* unsupported (011) thin film of polar orthorhombic HfO2 (space group Pmn21) with a thickness of 5 metal-atom layers, indexed on a 3.4 × 5.1 × 3.8 Å cell, at -1.5% biaxial strain, bare, faces named by its polarization as cut: r²SCAN+rVV10 (remark: not checked against measurements) in-plane stress along the cell's 6.71 Å edge (of the equally strained bulk crystal, positive if tensile) -5.43 GPa, in-plane stress perpendicular to the cell's 6.71 Å edge (of the equally strained bulk crystal, positive if tensile) -7.44 GPa, in-plane shear stress magnitude along the cell's 6.71 Å edge (of the equally strained bulk crystal) 0.00 GPa
* Mo (Im-3m), Al-Cl pair (Al on Mo's site and Cl on Mo's site), 108-site supercell, 5.13 Å apart, on lattice sites 5.23 Å apart, sharing no host neighbours: DFT-r2SCAN shortest Cl-Mo distance 2.49 Å, displacement of Cl off the lattice site 0.41 Å
* 3C-SiC (space group F-43m) doped with 1.5×10²¹ cm⁻³ Se occupying 3.12% of the Si sites, ordered neutral dopants, r2SCAN lattice parameters of the pristine host, site symmetry -43m, spin-orbit coupling neglected: DFT-r2SCAN (remark: not checked against measurements; another form is close in energy, and other methods may prefer it) Fermi level above the conduction band edge (undoped host with as many electrons in jellium) 0.963 eV
* In2O3 in the Ia-3 structure with 2.08% substitution of O by I (9.5×10²⁰ cm⁻³), periodic dopants in charge state q = 0, undoped lattice parameters from r2SCAN, w/o SOC: DFT-r2SCAN (remark: not checked against measurements) calculated mean energy of the lowest impurity band in the gap (above the valence band edge) 0.14 eV, calculated bottom of the lowest impurity band in the gap (above the valence band edge) 0.10 eV, calculated top of the lowest impurity band in the gap (above the valence band edge) 0.18 eV, filling of the lowest impurity band in the gap 100 %, share on I of the lowest impurity band in the gap 20 %, share on I's neighbors of the lowest impurity band in the gap 4 %
* α-cristobalite SiO2(101) surface with 4.9 single silanol groups/nm², reaction Ga-O-H* + SiMe3(NMe2) → Ga-O-SiMe3* + HNMe2 (next cycle's ligand exchange; following O-H* + GaMe3 → O-GaMe2* + CH4 and then O-GaMe2* + H2O → O-GaMe(OH)* + CH4 and then O-GaMe(OH)* + H2O → O-Ga(OH)2* + CH4; the grafted Ga is bonded to one O and one OH of the surface), slab area 1.63 nm² per cell: rev-vdW-DF2//r²SCAN+rVV10 (remark: r2SCAN+rVV10 missed its lab check on barriers; a higher saddle may lie on the way; the barrier may be largely the molecule's release from another site; the starting surface has a lower form) activation barrier (from the adsorbed state) 1.22 eV, transition-state energy (relative to the separated reactants) -0.11 eV, reverse barrier (from the adsorbed products) 0.90 eV
* CCOH/RuAl(110) with mixed Al/Ru termination: rev-vdW-DF2 (remark: this method missed its lab check) formation energy (against CH4(g), H2O(g) and H2(g)) 2.97 eV
* amorphous In-Ga-Zn-O (In:Ga:Zn = 4:1:1), In atom (bonded to 6 O; to 5 O without the defect; 3.60 Å from the defect) at interstitial H (charge -1; as H on metal; nearest metals Zn at 1.7 Å, In at 1.9 Å, In at 3.1 Å, Zn at 3.2 Å and In at 3.2 Å): HSE06 on r²SCAN geometries (remark: such values missed their lab check, which had only other elements; a learned potential made the glass; usually not the lowest form at this charge) quadrupole coupling C_Q of ¹¹⁵In -204 MHz
* a-InZnO (In:Zn = 5:1), H atom (neighbours In at 1.89 Å (which has 5 O), In at 1.98 Å (5 O), In at 2.00 Å (5 O); nearest O at 2.39 and 2.39 Å) at an O vacancy with one H 4.1 Å away (charge +1; as H on metal; the missing O was bonded to 4 In; the metals nearest to the vacant site are In at 2.2 Å, In at 2.3 Å, In at 2.5 Å, In at 2.7 Å and Zn at 2.9 Å): HSE06 on r²SCAN geometries (remark: such values missed their lab check, which had only other elements; a learned potential made the glass) quadrupole coupling C_Q of ²H -0.044 MHz, field-gradient asymmetry η 0.43